First-principles data

At the r2SCAN+rVV10 and r2SCAN level, CdZnTeSe (R3m) (remark: signs depend on the cell's orientation) shows a piezoelectric stress coefficient (e15) of 0.06 C/m², a piezoelectric stress coefficient (e22) of 0.07 C/m², a piezoelectric stress coefficient (e31) of 0.05 C/m² and a piezoelectric stress coefficient (e33) of -0.13 C/m².
According to DFT (r2SCAN), LiMg₄Ru₂H₁₃ (P6₃/mmc) has a volume of 8.6 Å³ per atom.